{"formula": "ZrN (10-12) surface", "sg": "P63/mmc, No. 194", "xc": "r²SCAN", "vacuum work function [eV]": 3.55, "measured": "ZrN (Fm-3m): work function = 3.9 eV"}
{"formula": "InTe", "sg": "P63/mmc, No. 194", "xc": "strained cells' stresses (r2SCAN+rVV10)", "P-wave modulus M as provided to AMSET [GPa]": 40}
{"formula": "stannite-type Ag2ZnSnS4 (110) surface", "xc": "r2SCAN+rVV10", "surface energy [J m-2]": 0.62}
{"formula": "BaLaGa3O7", "sg": "Cmm2, No. 35", "xc": "r²SCAN", "hydrostatic charge constant (dh) [pC/N]": 2.4, "lowest principal piezoelectric d coefficient (E ∥ polar axis) [pC/N]": -1.0, "largest shear piezoelectric strain constant [pC/N]": 15.9, "maximum thickness-shear mode (TSM) coupling k² [%]": 6.24}
{"formula": "Cs2CaSe2", "sg": "Ibam, No. 72", "xc": "r2SCAN+rVV10", "net spin moment [μB per atom]": 0.00}
{"formula": "Na4NiO4", "sg": "P-1, No. 2", "xc": "r2SCAN+U, Reuss's bound at 300 K", "bulk modulus at 300 K (Reuss average, r2SCAN+U) [GPa]": 51.3}
{"formula": "Ca3AgHf3F20", "sg": "P63/m", "case": "gap: HSE06, wavelength: 589, thickness: 500", "xc": "r2SCAN with independent particles and HSE06's gap, at 589 nm", "refractive index at 589 nm (for photon energies below the direct gap)": 1.72, "birefringence at 589 nm (if below the direct band gap)": 0.621}
{"formula": "YWN2", "sg": "Pnma, No. 62", "xc": "r²SCAN", "crystal density [g cm⁻³]": 10.43, "cohesive energy (E_coh) [eV per atom]": 6.67, "N(EF) [per eV per atom]": 0.06}